The band of the O-H stretch of OH bonded to Hf (one mode per cell) at the reacting site before the step O-HfCl2(OH)* + H2O → O-HfCl(OH)2* + HCl (earlier: HfCl4 binds at O-H and loses Cl as HCl, then H2O replaces the grafted group's Cl with OH, releasing HCl) on (101) surface of α-cristobalite SiO₂ with 4.9 Q³ silanols/nm² (slab model with a cell area of 1.6 nm²) was studied in rev-vdW-DF2 (remark: such values missed their lab check in r2SCAN+rVV10), where its harmonic wavenumber equals 3683 cm-1.
Within GGA-PBEsol, the band of the skeletal bend at CH bonded to two C and Ir (the 3rd highest in wavenumber of 4 such; one mode per cell) at the reacting site after the step RuCp2 → Ru(C5H5)* + C5H5* on Ir(111), with a quarter layer of O in fcc hollows (2×2) (slab model with a cell area of 1.0 nm²) (remark: such values missed their lab check in r2SCAN+rVV10; the product may have lower forms) is found to have a harmonic wavenumber of 597 cm-1.
A gain peak (mostly the O-H stretch of OH bonded to two Zn) in the infrared difference spectrum (after less before, reacting groups only, field normal to the surface, 20 cm-1 line width) of the step O-H* + O-SiH3* → (O)2SiH2* + H2 (earlier: SiH3(NiPr2) binds at O-H and loses NiPr2 as HNiPr2) on amorphous InGaZnO₄ with a surface OH density of 6.9 nm⁻² (slab model with a cell area of 1.2 nm²) was studied in r²SCAN+rVV10 (remark: such values missed their lab check in r2SCAN+rVV10; one small patch, and a learned potential made the glass; the product may have lower forms), where its harmonic wavenumber equals 3769 cm-1.
Within GGA-PBEsol, the band of the bend of SiH bonded to C and two Si (mixed with the C-Si stretch of SiH bonded to C and two Cl; skeletal bend at C bonded to four Si; the higher in wavenumber of 2 such; one mode per cell) at the reacting site after the step SiH2Cl2(g) → SiHCl2* + H* (at the two atoms of one dimer (bare Si and bare C)) on pristine Si(001)(2×1) (slab model with a cell area of 2.4 nm²) (remark: the product may have lower forms) is found to have a harmonic wavenumber of 708 cm-1.